formula	symmetry	functional	density of states within about 0.2 eV of the Fermi energy [states/eV per atom]	spin polarization near E_F [%]	arithmetic mean of the Voigt and Reuss shear moduli [GPa]	Young's modulus (Voigt–Reuss–Hill average) [GPa]	C11 [GPa]	C12 [GPa]
YTiF6	#225	DFT (PBEsol)	0.879	100	34.32	91.38	233.7	18.67